Simulation summary

* LiSbTeO₆ [R3]: r²SCAN, averaged at 300 K mean hole mass 4.13 mₑ
* NbS3-I [P-1]: r²SCAN+D4, averaged at 300 K mean hole mass 2.21 mₑ
* KLiZnO₂ [C2/m]: r²SCAN, averaged at 300 K mean hole mass 2.88 mₑ
* NaYS₂ [R3̄m]: r²SCAN, averaged at 300 K mean hole mass 1.13 mₑ
* CsKAsP₂ [Fmmm]: r²SCAN, averaged at 300 K mean hole mass 0.75 mₑ
* K₂CuSbCl₆ [Fm3̄m]: r²SCAN+rVV10, averaged at 300 K mean hole mass 0.42 mₑ
* SnGeO3 [R-3]: r²SCAN+rVV10, averaged at 300 K mean hole mass 0.53 mₑ
* cubic perovskite AgNbO₃: a calculation of effective masses (r²SCAN on HSE06's structure, without spin-orbit coupling) mean hole mass 1.84 mₑ, density-of-states mass of the electrons 1.78 mₑ, electron mass in the lightest direction 0.44 mₑ, electron mass in the heaviest direction 0.44 mₑ, electrons' distance to the next band at their edge 2.62 eV, density-of-states mass of the holes 3.97 mₑ
* RaBaSn₂O₆ [P6̄m2]: r²SCAN, averaged at 300 K mean hole mass 4.27 mₑ
* defect chalcopyrite HgGa₂Se₄ [I4̄]: r²SCAN+rVV10, averaged at 300 K mean hole mass 0.70 mₑ
* SrMnBr₄ [P2/m]: r²SCAN+U+rVV10, averaged at 300 K mean hole mass 2.38 mₑ
* LiCrS₂ [P3̄m1]: r²SCAN, averaged at 300 K mean hole mass 1.53 mₑ